DFT results

compound & symmetry & case & functional & result \\
\hline
Sc2As & P4/nmm, No. 129 & - & PET-MAD-S 1.6 (machine-learned potential) & B0 77 GPa \\
RbMg4P2As & P4/mmm & +1.2% uniaxial strain along [100] & hybrid DFT (HSE06) & cell length c 10.43 Å; density 2.610 g/cc; mean nearest-neighbour distance 2.727 Å; minimum distance from As to its nearest neighbors 2.771 Å; largest As–ligand distance in the first coordination shell 2.784 Å; average lateral strain -0.172 % \\